First-principles data

Calculations on Ti4Mn in I4/m with r2SCAN yield an E_form of -0.06 eV per atom.

Calculations on AlGaB2Sb3As in Pm with HSE06 yield an E_form of 0.12 eV per atom.